DFT results

compound & space group & expt. & method & formation enthalpy [eV per atom] \\
\hline
Sc$_6$AsS$_5$ & C2/m, monoclinic & - & r2SCAN & -2.03 \\
NaPtGaO$_4$ & Imma, orthorhombic & - & r2SCAN & -1.33 \\
Ti$_4$CN$_3$ & R$\bar{3}$m, rhombohedral & - & r2SCAN+rVV10 & -1.79 \\
Mo$_5$As$_4$ & I4/m, tetragonal & - & r2SCAN & -0.32 \\
ε-silver vanadium oxide & C2/m, monoclinic & - & r2SCAN+D4 & -2.15 \\
SrSn$_2$O$_3$ & Pnma, orthorhombic & - & HSE06+D3 & -1.87 \\
YPb$_3$ & Pm$\bar{3}$m, cubic & formation enthalpy -112.1 kJ/mol (direct isoperibol calorimetry) & r2SCAN+rVV10 & -0.38 \\
LaPtIn4 & Cmcm & - & r2SCAN & -0.70 \\
Mg$_3$Ag$_7$Ga$_2$ & I4/mmm, tetragonal & - & r2SCAN & -0.11 \\
La2BiN & P4/nmm & - & r2SCAN & -1.49 \\
Zn3Te2Se & Imm2 & - & r2SCAN+rVV10 & -0.62 \\
Ag$_2$HgSnSe$_4$ & I$\bar{4}$, tetragonal & - & optB86b-vdW & -0.17 \\
ordered Ga$_{0.5}$Al$_{0.5}$Sb & P$\bar{4}$m2, tetragonal & - & r2SCAN+rVV10 & -0.22 \\
cubic sodium tetraselenoantimonate & I$\bar{4}$3m, cubic & - & HSEsol & -0.83 \\
MoNi3 & Pmmn & - & r2SCAN & -0.05 \\
V$_4$Ga$_2$N & I4$_1$/amd, tetragonal & - & r2SCAN & -0.57 \\
Ag$_2$HgSnSe$_2$S$_2$ & C2, monoclinic & - & r2SCAN & -0.30 \\
Mg$_2$CdO$_3$ & Cmc2$_1$, orthorhombic & - & HSE06 & -2.15 \\
2H-CuScO2 & P63/mmc & - & r2SCANh & -2.64 \\
NaBeSb & P63/mmc & - & r2SCAN+rVV10 & -0.29 \\
Sr$_2$ZnGe$_2$O$_7$ & P$\bar{4}$2$_1$m, tetragonal & - & HSE06 & -2.27 \\
Ni5Se8 & F-43m & - & r2SCAN+rVV10 & -0.34 \\
Ba$_3$Mo$_2$O$_9$ & C2/c, monoclinic & - & HSEsol & -2.65 \\
Y$_2$W$_2$O$_7$ & R3m, rhombohedral & - & r2SCAN & -2.84 \\
Sr$_2$Au$_2$Sn & Immm, orthorhombic & - & r2SCAN+rVV10 & -0.79 \\
ZnTe & F-43m & formation enthalpy -117.6 kJ/mol & PBE0 & -0.63 \\
chalcopyrite BeGeAs$_2$ & - & - & HSEsol & -0.26 \\
TcCoGe4 & I4/mcm & - & r2SCAN & 0.10 \\
CaV2O6 & C2/m & formation enthalpy -2329.3 kJ/mol (single crystal, 298 K) & r2SCAN & -2.82 \\
Ti4TaN5 & I4/m & - & r2SCAN & -1.78 \\
AgPO$_4$ & C2/c, monoclinic & - & r2SCAN+rVV10 & -1.43 \\
Y$_2$MgS$_3$ & P$\bar{3}$m1, trigonal & - & r2SCAN & -2.03 \\